{"formula": "Bi2IBr", "sg": "C2/m, monoclinic", "xc": "r²SCAN+rVV10", "conduction-band density of states effective mass [m0]": 0.37, "effective electron mass m_n* in the direction of lowest mass [m0]": 0.11, "m*_e along the heaviest axis [m0]": 2.10, "energy separation to the next conduction band at the CBM [eV]": 0.81, "hole density-of-states effective mass [m0]": 0.56, "hole effective mass in the lightest direction [m0]": 0.28}